According to RS-DDH, Te substituting for S (site 1 of 4) in K4PdP2S8 in P-1 (12.5% Te) has a calculated widest gap near the Fermi level of 3.161 eV and a calculated gap between filled and empty levels of 3.161 eV.
At the MACE-MPA-0 (machine-learned potential) level, the point defect Co_Fe in FeRuCaSi2 in I-4m2 (1 in every 5 substituted) shows a substitution energy of -0.50 eV.
At the LDA level, Ni2CoVSi5(100) surface in Imm2 (thickness t = 7.6 Å) shows a work function of 4.89 eV.
At the r2SCAN+SOC level, the point defect P_Sb (site 3 of 4) in ordered In0.6Al0.4As0.2Sb0.8 in C2 (1 in every 12 substituted) (remark: doubtful: it includes the strain energy of another functional's geometry) shows a substitution energy of -0.47 eV.
At the PET-OMat-S (machine-learned potential) level, CoCr3 in Cmcm shows an energy of formation of 0.12 eV per atom.
At the BLYP level, the point defect Ru_P^{×} in FeRuCaP2 in I-4m2 (25-site supercell) shows a density of states within about 0.4 eV of the Fermi level of 0.642 states/eV per atom, a spin polarisation near the Fermi level of -9.59 %, a net spin moment of the cell of 2.275 μB and a largest spin moment on one atom of 1.011 μB.
According to SCAN0, the point defect Cl_Se (next to 3 Cd and 1 Zn) in ZnCd2SeTe2 in P3m1 (1 in every 6 substituted) has a calculated widest gap near the Fermi level of 0.873 eV and a calculated gap between filled and empty levels of 0.000 eV.
According to rVV10, Zr2Ta2Se7S in Pm (close pair) has a density of states within about 0.4 eV of the Fermi level of 0.407 states/eV per atom.
According to MACE-MPA-0 (machine-learned potential), CoRuZrSc(110) surface in P4mm (thickness t = 6.7 Å) has a surface energy of 1.78 J/m².
At the HSE06 level, Hg2CdS3(100) surface in Imm2 (thickness t = 8.3 Å) shows a surface energy of 0.25 J/m².
At the HSE06 level, ZnMg5(110) surface in P4/mmm (thickness t = 11.2 Å) (remark: doubtful: it includes the strain energy of another functional's geometry) shows a surface energy of 0.74 J/m².
At the r2SCAN+SOC level, WNb4Si3 in I4/mcm shows a density of states within about 0.4 eV of the Fermi level of 0.534 states/eV per atom.
At the SevenNet-0 (machine-learned potential) level, Nb2CN in P63/mmc shows a volume of 11.4 Å³ per atom.
According to rev-vdW-DF2, VNb4Si3 in C2/c has a density of states within about 0.4 eV of the Fermi level of 0.616 states/eV per atom.
According to BEEF-vdW, Au substituting for Pt in Ba4PtPd2 in I-42d (1 in 4) (remark: doubtful: it includes the strain energy of another functional's geometry) has a substitution energy of 0.21 eV.
At the HSE06 level, Zn5Cu4Ag(110) surface in P4/mmm (thickness t = 8.1 Å) shows a calculated band gap of 0.00 eV.
According to r2SCAN, VTi2Ge6(001) surface in C222 (thickness t = 13.4 Å) has a calculated band gap of 0.00 eV.
According to r2SCAN, CoFe4Zr5(110) surface in P4/mmm (thickness t = 8.8 Å) has a mean distance to the nearest neighbour of 2.686 Å, a distance between the film's outermost nuclei of 6.918 Å and a shortest distance between two atoms of 2.575 Å.
At the PBEsol level, Al2Ge2O7(010) surface in P21/c (thickness t = 14.4 Å) shows an electron affinity of 4.77 eV.
According to PBEsol+D3(BJ), Sn4Si4CGe7 in Cm has a calculated gap between filled and empty levels of 0.000 eV.
According to WC, the (001) surface of SiN2 in Pa-3 (4.4 Å film) has an electron affinity of 2.80 eV.
According to optPBE-vdW, HfSc2Ca3As6(010) surface in C2/m (thickness t = 5.9 Å) has a calculated band gap of 0.00 eV.
According to PBEsol, La3Cu2Zn7 in C2/m (remark: doubtful: it relaxed to a cell whose proportions differ from the given one's by over 8%) has a density of states within about 0.4 eV of the Fermi level of 0.617 states/eV per atom, a shear modulus (Hill average) of 26.51 GPa, a Young's modulus (Hill average) of 71.39 GPa, an elastic constant C11 of 112.5 GPa, an elastic constant C12 of 57.53 GPa and an elastic constant C13 of 60.55 GPa.
At the r2SCAN level, Au substituting for Pt in Pt2CuGa in P4/mmm (12.5% Au) shows a lattice constant a of 3.966 Å, a lattice constant c of 3.594 Å, a mean distance from the doped site to its 12 nearest neighbours of 2.742 Å and a change in volume per atom of 1.227 %.
At the r2SCAN level, Ni2Co3Ru2 in Cm shows a net moment of 1.41 μB per atom.
According to r2SCAN+SOC, AuTlI6 in C2/m (remark: doubtful) has a hole mass (harmonic mean over directions) of 1.300 m_e.
According to MGGAC, Be4Sn4P6BiSb in P1 has a hole mass (harmonic mean over directions) of 0.221 m_e.
According to HSE12, SnPtS in Pca21 has a mean electron mass of 0.22 electron masses.
According to PBEsol, Ni3Te2Se4(010) surface in C2/m (thickness t = 7.3 Å) has a density of states within about 0.2 eV of the Fermi level of 0.565 states/eV per atom.
According to r2SCAN, the (100) surface of TiPt7 in I4/mmm (9.7 Å film) has a mean distance to the nearest neighbour of 2.689 Å, a distance between the film's outermost nuclei of 7.776 Å and a shortest distance between two atoms of 2.611 Å.
According to r2SCAN, the point defect H_i^{×} in Na3POS3 in Cmc21 (32-site supercell) has a calculated widest gap near the Fermi level of 1.693 eV and a calculated gap between filled and empty levels of 0.911 eV.
At the PBEsol level, a neutral Te vacancy (site 3 of 3) in Ba2GaTe4 in P21/m (28-atom cell, from the pure elements) (remark: doubtful) shows a defect formation energy of 1.04 eV.